Computed values

amorphous mixed oxide of indium, gallium and zinc in the atomic proportions 2:1:3, Zn atom (bonded to 3 O; to 4 O without the defect; 3.46 Å from the defect) at an O vacancy holding two H (charge +2; as one H on metal and a hydroxyl; the missing O was bonded to 2 In and 2 Zn; nearest metals In at 2.1 Å, In at 2.2 Å, Zn at 2.6 Å, Zn at 3.1 Å and Zn at 3.2 Å) | LAK on r2SCAN geometries (remark: such values missed their lab check; a learned potential made the glass) | quadrupole coupling C_Q of ⁶⁷Zn 51.0 MHz
amorphous indium zinc oxide with an atomic In:Zn ratio of 1:1, Zn atom (bonded to 4 O at 1.90 to 2.06 Å), melt-quench model no. 5, without defects | LAK on r2SCAN geometries (remark: such values missed their lab check; a learned potential made the glass) | quadrupole coupling C_Q of ⁶⁷Zn -23.6 MHz
amorphous indium zinc oxide with an atomic In:Zn ratio of 1:5, Zn atom (bonded to 4 O; 3.04 Å from the defect) at an O vacancy holding one H (charge +1; as H on metal; the missing O was bonded to 2 In and 1 Zn; nearest metals Zn at 2.0 Å, In at 2.1 Å, In at 2.5 Å, Zn at 2.8 Å and Zn at 3.2 Å) | r2SCAN meta-GGA (remark: such values missed their lab check; a learned potential made the glass) | quadrupole coupling C_Q of ⁶⁷Zn 8.5 MHz | field-gradient asymmetry η 0.29
amorphous mixed oxide of indium, gallium and zinc in the atomic proportions 1:1:4, Zn atom (bonded to 4 O; 3.29 Å from the defect) at interstitial H (charge -1; as a hydroxyl; nearest metals Zn at 2.5 Å, Zn at 2.5 Å, Zn at 2.5 Å, Zn at 2.8 Å and Ga at 3.2 Å) | r2SCAN meta-GGA (remark: such values missed their lab check; a learned potential made the glass; it may ionize in a larger cell; metals trap two of the electrons, and in HSE06 such forms are almost never as stable as charge +1) | quadrupole coupling C_Q of ⁶⁷Zn 18.5 MHz | field-gradient asymmetry η 0.55
amorphous gallium zinc oxide with an atomic Ga:Zn ratio of 1:2, Zn atom (bonded to 4 O; 3.53 Å from the defect) at an O vacancy (charge 0; the missing O was bonded to 2 Ga and 2 Zn; nearest metals Ga at 1.5 Å, Zn at 1.5 Å, Ga at 1.9 Å, Zn at 2.9 Å and Ga at 3.5 Å) | r2SCAN meta-GGA (remark: such values missed their lab check; a learned potential made the glass) | quadrupole coupling C_Q of ⁶⁷Zn 35.8 MHz | field-gradient asymmetry η 0.25
amorphous gallium zinc oxide with an atomic Ga:Zn ratio of 1:5, Zn atom (neighbours O at 1.86, 1.94, 2.19 and 2.26 Å; nearest metal Zn at 2.84 Å; 2.59 Å from the defect) at interstitial H (charge +1; as a hydroxyl; nearest metals Zn at 2.5 Å, Ga at 2.5 Å, Zn at 2.5 Å, Zn at 2.6 Å and Zn at 2.7 Å) | LAK on r2SCAN geometries (remark: such values missed their lab check; a learned potential made the glass) | quadrupole coupling C_Q of ⁶⁷Zn -39.1 MHz | field-gradient asymmetry η 0.86
amorphous gallium zinc oxide with an atomic Ga:Zn ratio of 1:1, Zn atom (bonded to 5 O at 2.02 to 2.22 Å), melt-quench model no. 5, without defects | r2SCAN with semicore states (remark: such values missed their lab check; a learned potential made the glass) | quadrupole coupling C_Q of ⁶⁷Zn 11.4 MHz
amorphous indium zinc oxide with an atomic In:Zn ratio of 1:2, Zn atom (bonded to 4 O; 3.98 Å from the defect) at an O vacancy (charge +2; the missing O was bonded to 4 Zn; nearest metals Zn at 2.0 Å, Zn at 2.1 Å, Zn at 2.3 Å, Zn at 2.5 Å and Zn at 3.5 Å) | LAK on r2SCAN geometries (remark: such values missed their lab check; a learned potential made the glass; includes a lasting rearrangement of the glass; the sign means little, as η is near 1) | quadrupole coupling C_Q of ⁶⁷Zn 17.8 MHz
amorphous indium zinc oxide with an atomic In:Zn ratio of 1:3, Zn atom (bonded to 4 O and 1 H; to 5 O without the defect; 2.13 Å from the defect) at an O vacancy holding two H (charge 0; as two H on metals; the missing O was bonded to 1 In and 3 Zn; nearest metals In at 2.0 Å, Zn at 2.1 Å, Zn at 2.1 Å, Zn at 2.3 Å and In at 3.3 Å) | LAK on r2SCAN geometries (remark: such values missed their lab check; a learned potential made the glass) | quadrupole coupling C_Q of ⁶⁷Zn -19.5 MHz
amorphous mixed oxide of indium, gallium and zinc in the atomic proportions 1:3:6, Zn atom (neighbours O at 1.98, 1.99, 2.07 and 2.30 Å; H at 1.65 Å; nearest metal Zn at 2.61 Å; 1.65 Å from the defect) at interstitial H (charge -1; as H on metal; nearest metals Zn at 1.7 Å, Zn at 1.7 Å, Ga at 2.9 Å, Zn at 3.1 Å and Ga at 3.4 Å) | LAK on r2SCAN geometries (remark: such values missed their lab check; a learned potential made the glass; usually not the lowest form at this charge) | quadrupole coupling C_Q of ⁶⁷Zn -17.5 MHz | field-gradient asymmetry η 0.71
amorphous mixed oxide of indium, gallium and zinc in the atomic proportions 1:1:2, Zn atom (neighbours O at 1.90, 2.01 and 2.07 Å; H at 1.68 Å; nearest metal Zn at 2.63 Å; 1.68 Å from the defect) at interstitial H (charge -1; as H on metal; nearest metals Zn at 1.7 Å, Zn at 1.8 Å, Zn at 2.8 Å, Zn at 3.0 Å and In at 3.0 Å) | LAK on r2SCAN geometries (remark: such values missed their lab check; a learned potential made the glass; usually not the lowest form at this charge; the sign means little, as η is near 1) | quadrupole coupling C_Q of ⁶⁷Zn 24.9 MHz | field-gradient asymmetry η 0.98
amorphous gallium zinc oxide with an atomic Ga:Zn ratio of 2:1, Zn atom (bonded to 4 O; 2.93 Å from the defect) at an O vacancy (charge +2; the missing O was bonded to 3 Ga; nearest metals Ga at 2.1 Å, Ga at 2.1 Å, Ga at 2.6 Å, Ga at 2.8 Å and Zn at 2.9 Å) | LAK on r2SCAN geometries (remark: such values missed their lab check; a learned potential made the glass) | quadrupole coupling C_Q of ⁶⁷Zn 25.1 MHz
amorphous In-Ga-Zn oxide (In:Ga:Zn = 3:2:1), Zn atom (bonded to 5 O; 2.48 Å from the defect) at an O vacancy (charge 0; the missing O was bonded to 1 In, 2 Ga and 1 Zn; nearest metals Ga at 1.8 Å, In at 1.8 Å, Zn at 2.5 Å, Ga at 2.5 Å and Ga at 3.5 Å) | HSE06 on r2SCAN geometries (remark: such values missed their lab check; a learned potential made the glass) | quadrupole coupling C_Q of ⁶⁷Zn 26.5 MHz
amorphous In-Ga-Zn oxide (In:Ga:Zn = 2:1:2), Zn atom (bonded to 4 O; 3.59 Å from the defect) at an O vacancy with one H 2.9 Å away (charge -1; as H on metal; the missing O was bonded to 2 Ga and 1 Zn; the metals nearest to the vacant site are In at 2.1 Å, In at 2.1 Å, Zn at 2.2 Å, Zn at 3.3 Å and Ga at 3.4 Å) | r2SCAN meta-GGA (remark: such values missed their lab check; a learned potential made the glass; it may ionize in a larger cell; metals trap two of the electrons, and in HSE06 such forms are almost never as stable as charge +1; includes a lasting rearrangement of the glass) | quadrupole coupling C_Q of ⁶⁷Zn 16.0 MHz | field-gradient asymmetry η 0.62
amorphous In-Ga-Zn oxide (In:Ga:Zn = 5:1:6), Zn atom (bonded to 4 O; 3.64 Å from the defect) at an O vacancy (charge +2; the missing O was bonded to 2 In and 2 Zn; nearest metals Zn at 2.1 Å, In at 2.2 Å, In at 2.3 Å, Zn at 2.4 Å and Zn at 3.2 Å) | r2SCAN meta-GGA (remark: such values missed their lab check; a learned potential made the glass) | quadrupole coupling C_Q of ⁶⁷Zn 23.0 MHz | field-gradient asymmetry η 0.88
amorphous InGaZnO4, Zn atom (bonded to 3 O; to 4 O without the defect; 2.40 Å from the defect) at an O vacancy (charge +2; the missing O was bonded to 4 Zn; nearest metals Zn at 2.3 Å, Zn at 2.4 Å, Zn at 2.4 Å, Zn at 3.3 Å and Zn at 3.4 Å) | HSE06 on r2SCAN geometries (remark: such values missed their lab check; a learned potential made the glass) | quadrupole coupling C_Q of ⁶⁷Zn 57.2 MHz